{"compound": "hydroxylated m-HfO2(-111) with terminal and bridging OH coverages of 2.3 and 2.3 nm⁻²", "system": "C atom (in C8H10O2Ru; bonded to 3 C and Ru; one of 2 alike) of the adsorbed product of the step Ru(dmbd)(CO)3 → Ru(dmbd)(CO)2* + CO (dmbd = 2,3-dimethylbutadiene), adsorption density 0.76 nm⁻²", "method": "r2SCAN ΔSCF on r2SCAN+rVV10 geometries", "remark": "not checked against measurements; the product may have lower forms", "core-level C 1s binding-energy shift (relative to C bonded to 3 C and Ru in gaseous Ru(dmbd)(CO)3) [eV]": -1.10, "initial-state part of the C 1s shift (relative to C bonded to 3 C and Ru in gaseous Ru(dmbd)(CO)3) [eV]": -0.15, "final-state (screening) part of the C 1s shift (relative to C bonded to 3 C and Ru in gaseous Ru(dmbd)(CO)3) [eV]": -0.95}
{"compound": "a single Pb adatom on Rh(110)", "method": "GGA-PBEsol", "remark": "the same calculation in r2SCAN+rVV10 missed its lab check on barriers", "adatom migration barrier for hopping in the most favorable direction [eV]": 0.370, "Ea for hopping along the second-fastest diffusion direction [eV]": 1.158, "Ea (exchange mechanism, adatom with surface atom) [eV]": 1.046}
{"compound": "beta-gallium oxide", "space_group": "No. 12", "system": "nickel interstitial defect, q = +2, 2 unpaired spins", "method": "GGA-PBEsol", "nearest-neighbor Ni–O distance [angstrom]": 1.91, "spring constant for stretching between nickel and the closest oxygen atom [eV/Å²]": 9.4, "nickel–oxygen separation for the 2nd to 3rd closest neighbouring oxygen atoms [angstrom]": 1.98, "k_stretch(Ni–O) for the 2nd–3rd closest O atoms to Ni [eV/Å²]": 6.2, "4th to 5th shortest Ni–O interatomic distance [angstrom]": 2.09, "Ni–O stretching force constant for the 4th to 5th nearest O atoms [eV/Å²]": 2.6}
{"compound": "solid Ti2(C7H12N3)4(NtBu)2 (C7H12N3 has SMILES C1CN=C2[N-]CCCN2C1)", "system": "molecular crystal, space group Pbca, 4 formula units per primitive cell", "method": "rev-vdW-DF2", "crystal density [g/cm3]": 1.313, "min(a, b, c) [angstrom]": 10.647, "second largest of the lattice parameters a, b and c [angstrom]": 15.055, "maximum cell length [angstrom]": 24.948}